First-principles data

DFT (PBEsol) predicts that Hg3Cd3Se5Te (space group P3m1) (-1.5% (10-10) biaxial strain, out-of-plane dimension fixed) has a theoretical band-gap energy of 0.00 eV.
DFT (PBEsol) gives Ti2PdAl3 (space group R-3m) (on the lattice of Zr2PdAl3) a lowest ω_opt(Γ) (< 0 if imaginary) of 95.47 cm-1.
r2SCAN meta-GGA predicts that CdMgGe2P3As (space group P1) (uniaxially strained by +4.5% along [010], zero transverse strain) (remark: doubtful) has an ε(0) of 13.1.
r2SCAN meta-GGA gives RhLaLiSb (space group F-43m) a heat of formation of -0.89 eV atom⁻¹.
r2SCAN meta-GGA gives SrAg2Zn2 (space group I4/mmm) a heat of formation of -0.21 eV atom⁻¹.
rVV10 gives Pt5S3Se5Te2 (space group P3m1) (P = 8 GPa) a mean density of states in a window of roughly ±0.4 eV centred on EF of 0.300 states/eV per atom.
PET-MAD-S 1.6 (machine-learned potential) predicts that SnCd2GeP4 (space group I-4) has a volume per atom of 24.0 Å^3/atom.
HSE06 hybrid DFT predicts that CoRhMo2 (space group Pmmm) has a heat of formation of 0.13 eV atom⁻¹.
HSE06 hybrid DFT gives NbZr2C2N (space group P-3m1) a theoretical band-gap energy of 0.00 eV.
rev-vdW-DF2 predicts that TaTlRb2Se4 (space group I-42m) has a me* of 1.01 m₀.
DFT (PBEsol) predicts that In6ScY (space group P4/mmm) has a lowest ω_opt(Γ) (< 0 if imaginary) of 56.17 cm-1, a ρph(300 K) in the ab plane of 19.53 μΩ-cm, a c-axis ρe-ph at 300 K of 19.46 μΩ-cm, an electron-phonon coupling constant λ of 0.473 and an average distance an electron travels between collisions at 300 K of 6.312 nm.
r2SCAN meta-GGA gives NiRh5 (space group P4/mmm) (uniaxially strained by -2% along [001]) (remark: without LO-TO splitting) an ω_max(Γ) of 265 cm-1.
PET-OMat-S (machine-learned potential) predicts that Pt3V (space group Pm-3m) (uniaxially strained by +1% along [111]) (remark: without LO-TO splitting) has an ω_max(Γ) of 175 cm-1.
r2SCAN meta-GGA predicts that PtLaSbO6 (space group P312) (remark: doubtful) has a me* of 2.83 m₀.
rev-vdW-DF2 predicts that Al4Pd2Au (space group Cmmm) has a heat of formation of -0.62 eV atom⁻¹.
SCAN predicts that SeTe2 (space group P1) (+1% biaxial strain in the (001) plane, other dimensions held) has a theoretical Eg (direct) of 0.749 eV.